Calculated properties

According to transition-state theory on rev-vdW-DF2//r2SCAN+rVV10, the reaction O-H* + O-SnCl3* → (O)2SnCl2* + HCl (later ligand exchange; following O-H* + SnCl4 → O-SnCl3* + HCl; the grafted Sn is bonded to one O and one OH of the surface) on amorphous SiO2 surface bearing 4.1 OH groups per nm² (1.45 nm² cell) (remark: r2SCAN+rVV10 missed its lab check on barriers; one patch of a glass that a learned potential made) has a lg(k/s⁻¹) at 100 °C of 2.2, a lg(k/s⁻¹) at 200 °C of 4.3, a lg(k/s⁻¹) at 300 °C of 5.7 and a lg(k/s⁻¹) at 400 °C of 6.6.